First-principles data

## β-Ga2O3 (C2/m) with P on 8.33% of the Ga sites (3.2×10²¹ cm⁻³), periodic array of neutral dopants, site beside 4 O, at the undoped r2SCAN lattice, site symmetry m, no spin-orbit coupling
TASK on r²SCAN geometries results
remark: not checked against measurements; another form is close in energy, and other methods may prefer it
conduction band velocity normalized to the undoped band's at the level one electron per dopant would reach (corrected for the dopant array's band folding): 0.92
unfolded conduction-band spectral weight at the Fermi level expected for one electron per dopant: 81 %
site-projected CB weight on P (at the filling level for 1 electron/dopant): 2.9 %
pre-doping CB weight on the replaced atom at E_F for 1 e⁻ per dopant: 4.0 %

## substitutionally doped 2H-WSe₂ (P63/mmc, Br on Se, site fraction 6.25%, N_Br = 2.0×10²¹ cm⁻³), bulk layered host at its undoped r2SCAN+rVV10 lattice constants, regularly spaced neutral dopants, without spin-orbit effects
TASK on r²SCAN+rVV10 geometries results
remark: not checked against measurements; the band is ill-defined at some k-points; the mass is rough, as the band is strongly mixed
ratio of doped to pristine band group velocity at the Fermi level, with supercell folding corrected for: 0.83

## InSb (space group F-43m) doped with 4.5×10²⁰ cm⁻³ Zn occupying 3.12% of the In sublattice, ordered doping with neutral centers, lattice parameters constrained to undoped r2SCAN+rVV10 values, excluding spin-orbit coupling
DFT-r2SCAN results
remark: not checked against measurements
ratio of doped to pristine band group velocity at the Fermi level, with supercell folding corrected for: 0.99
unfolded spectral weight at the Fermi wave vector k_F: 99 %
relative Zn weight in the band's Fermi-surface states: 0.9 %
pre-doping band weight on the replaced atom at E_F: 0.7 %

## α-phase Ga₂O₃ (space group R-3c) with 6.25% of the Ga atoms replaced by Ce (2.6×10²¹ cm⁻³), periodic neutral impurities, r2SCAN lattice of the undoped host, spin-orbit coupling neglected
HSE06 on r²SCAN geometries results
remark: not checked against measurements
conduction band velocity normalized to the undoped band's at the level one electron per dopant would reach (corrected for the dopant array's band folding): 1.01
unfolded conduction-band spectral weight at the Fermi level expected for one electron per dopant: 87 %
site-projected CB weight on Ce (at the filling level for 1 electron/dopant): 1.4 %
pre-doping CB weight on the replaced atom at E_F for 1 e⁻ per dopant: 3.2 %

## F-43m InP with [Hg_In] = 1.2×10²¹ cm⁻³ (6.25% of In sites), ordered doping with neutral centers, lattice parameters constrained to undoped r2SCAN+rVV10 values, excluding spin-orbit coupling
LAK on r²SCAN geometries results
remark: not checked against measurements
ratio of doped to pristine band group velocity at the Fermi level, with supercell folding corrected for: 1.01
unfolded spectral weight at the Fermi wave vector k_F: 73 %
relative Hg weight in the band's Fermi-surface states: 8.5 %
pre-doping band weight on the replaced atom at E_F: 1.7 %

## AlP (F-43m) with Se on 1.56% of the P sites (3.8×10²⁰ cm⁻³), periodic array of neutral dopants, at the undoped r2SCAN lattice, no spin-orbit coupling
HSE06 on r²SCAN geometries results
remark: not checked against measurements
ratio of doped to pristine band group velocity at the Fermi level, with supercell folding corrected for: 1.02
unfolded spectral weight at the Fermi wave vector k_F: 94 %
relative Se weight in the band's Fermi-surface states: 1.7 %
pre-doping band weight on the replaced atom at E_F: 0.7 %

## Cd-doped InAlP₂ (P-4m2, 1.4×10²¹ cm⁻³, 12.5% of Al sites substituted), atomically ordered alloy, neutral dopants on a regular lattice, r2SCAN cell of the dopant-free crystal, SOC off
DFT-r2SCAN results
remark: not checked against measurements; the band is ill-defined at some k-points; the mass is rough, as the band is strongly mixed
ratio of doped to pristine band group velocity at the Fermi level, with supercell folding corrected for: 1.03

## Pmc21 MgZnO₂ doped with 1.3×10^21 cm^-3 Sn on Mg sites (6.25% substitution), atomically ordered alloy, neutral dopants on a regular lattice, r2SCAN cell of the dopant-free crystal, SOC off
DFT-r2SCAN results
remark: not checked against measurements
conduction band velocity normalized to the undoped band's at the level one electron per dopant would reach (corrected for the dopant array's band folding): 0.83
unfolded conduction-band spectral weight at the Fermi level expected for one electron per dopant: 74 %
site-projected CB weight on Sn (at the filling level for 1 electron/dopant): 6.7 %
pre-doping CB weight on the replaced atom at E_F for 1 e⁻ per dopant: 0.6 %

## wurtzite CdS (P63mc) with Br on 2.78% of the S sites (5.5×10²⁰ cm⁻³), periodic array of neutral dopants, at the undoped r2SCAN+rVV10 lattice, no spin-orbit coupling
DFT-r2SCAN results
remark: not checked against measurements
ratio of doped to pristine band group velocity at the Fermi level, with supercell folding corrected for: 0.99
unfolded spectral weight at the Fermi wave vector k_F: 99 %
relative Br weight in the band's Fermi-surface states: 1.2 %
pre-doping band weight on the replaced atom at E_F: 1.5 %

## silicon-doped GeO₂ in the rutile (P42/mnm) structure (Si on 2.08% of Ge sites, 7.5×10²⁰ Si atoms per cm³), periodic neutral impurities, r2SCAN lattice of the undoped host, spin-orbit coupling neglected
TASK on r²SCAN geometries results
remark: not checked against measurements
conduction band velocity normalized to the undoped band's at the level one electron per dopant would reach (corrected for the dopant array's band folding): 0.99
unfolded conduction-band spectral weight at the Fermi level expected for one electron per dopant: 99 %
site-projected CB weight on Si (at the filling level for 1 electron/dopant): 0.3 %
pre-doping CB weight on the replaced atom at E_F for 1 e⁻ per dopant: 1.2 %

## InSb (space group F-43m) doped with 9.0×10²⁰ cm⁻³ Ge occupying 6.25% of the Sb sublattice, ordered doping with neutral centers, lattice parameters constrained to undoped r2SCAN+rVV10 values, excluding spin-orbit coupling
DFT-r2SCAN results
remark: not checked against measurements
ratio of doped to pristine band group velocity at the Fermi level, with supercell folding corrected for: 1.01
unfolded spectral weight at the Fermi wave vector k_F: 94 %
relative Ge weight in the band's Fermi-surface states: 5.7 %
pre-doping band weight on the replaced atom at E_F: 4.9 %

## GaP (space group F-43m) doped with 7.7×10²⁰ cm⁻³ Be occupying 3.12% of the Ga sublattice, periodic neutral impurities, r2SCAN lattice of the undoped host, spin-orbit coupling neglected
HSE06 on r²SCAN geometries results
remark: not checked against measurements
ratio of doped to pristine band group velocity at the Fermi level, with supercell folding corrected for: 1
unfolded spectral weight at the Fermi wave vector k_F: 99 %
relative Be weight in the band's Fermi-surface states: 0.7 %
pre-doping band weight on the replaced atom at E_F: 0.8 %

## BN in the cubic F-43m structure with 3.12% of the N atoms replaced by Si (2.7×10²¹ cm⁻³), periodic doping, neutral charge state, lattice vectors held at pristine r2SCAN values, 3m symmetry at the dopant, SOC off
HSE06 on r²SCAN geometries results
remark: not checked against measurements; another form is close in energy, and other methods may prefer it
band velocity ratio to the undoped crystal, valence band, unfolded from the dopant superlattice, at the one-hole-per-dopant level: 0.82
retained spectral weight of the unfolded valence band at the energy corresponding to one hole per dopant: 68 %
share of the band on Si in the valence band at the level that one hole per dopant would reach: 1.4 %
pre-doping valence-band weight on the substituted host atom at the energy reached by one hole per dopant: 2.6 %

## 4H polytype of SiC (P6₃mc) in which magnesium occupies 1.56% of the carbon sites (7.6×10²⁰ dopants per cm³), ordered neutral dopants, h site next to 4 Si, undoped-host r2SCAN lattice, site symmetry Cs, no SOC
TASK on r²SCAN geometries results
remark: not checked against measurements; another form is close in energy, and other methods may prefer it
band velocity ratio to the undoped crystal, valence band, unfolded from the dopant superlattice, at the one-hole-per-dopant level: 0.83
retained spectral weight of the unfolded valence band at the energy corresponding to one hole per dopant: 78 %
share of the band on Mg in the valence band at the level that one hole per dopant would reach: 0.5 %
pre-doping valence-band weight on the substituted host atom at the energy reached by one hole per dopant: 1.2 %